Calculated properties

According to r2SCAN, Er₂Fe₁₄Co₃ [R3̄m] (transition: Curie) has a ΔE (magnetically ordered → spin-disordered) of 309 meV per spin, a fraction of the local moment magnitude retained in the spin-disordered state of 92 % and a pressure of the spin-disordered paramagnetic state relative to the magnetically ordered state of -1.3 GPa.
At the r2SCAN level, V₆Fe₁₂Ga₅Ge [Cmmm] (transition: Néel) shows a ΔE (magnetically ordered → spin-disordered) of 129 meV per spin, a fraction of the local moment magnitude retained in the spin-disordered state of 81 % and a pressure of the spin-disordered paramagnetic state relative to the magnetically ordered state of -2.8 GPa.
According to r2SCAN, Fe2VO5 [C2/c] (transition: Néel) has a ΔE (magnetically ordered → spin-disordered) of 75 meV per spin, a fraction of the local moment magnitude retained in the spin-disordered state of 100 % and a pressure of the spin-disordered paramagnetic state relative to the magnetically ordered state of 0.5 GPa.